Simulation summary

CdCu₂SiTe₂S₂ (Fmm2, no. 42) by SCAN (remark: doubtful: it includes the strain energy of another functional's geometry) => energy of mixing ΔE_mix (reference states: Cu₂CdSiS₄ and Cu₂CdSiTe₄, both in space group I4̄2m) 56.16 meV/atom